DFT results

RuPt2Ni2Al5 (P4mm), V_Ni^× defect (14-fold site), 40-atom simulation cell, with respect to the elemental phases
functional: DFT-PBEsol
E_f: 1.3 eV

Ca2MnPd9 (P4/mmm), neutral Pd vacancy (site 1 of 4), 24-atom cell, from the pure elements
functional: DFT-PBEsol
E_f: 1.5 eV